O vacancy with added 2 H near the interface of amorphous Al2O3 on ZnO(11-20), 0.5 angstroms inside the ZnO from interface 1 by HISS (remark: one site in one model; shallow levels aren't counted; the passivant doesn't stay bonded at the defect; a nearby site is lower; a lower state of another sort isn't counted) => stable defect charge at E_F − E_V = 0, with E_V that of ZnO 4 e, favored charge state under n-type-limit conditions, E_F = E_C of ZnO 2 e